| Formula | System | Functional | Remark | Al–O distance in the transition state, breaking bond [Å] | Absolute value of the transition-state imaginary frequency, frozen slab [cm-1] | net atomic Bader charges summed over the adsorbate in the transition state [e] | Zero-point energy correction to the forward activation energy [eV] |
|---|---|---|---|---|---|---|---|
| reaction Al(N(CH3)2)2(dmap)* → Al(N(CH3)2)2* + dmap* on Al-terminated NiAl(100) | dmap: 1-dimethylamino-2-propoxide | rev-vdW-DF2 | - | 2.88 | 76 | -1.72 | -0.02 |
| reaction Al(acac)(CH3)2* → Al(CH3)2* + acac* on Al/Cu-terminated θ-CuAl2(101) | acac: acetylacetonate | rev-vdW-DF2 | the barrier may be far too high, as the path may not begin at the reactant's lowest pose; DFT didn't follow the whole path | 1.81 | 66 | -1.35 | -0.03 |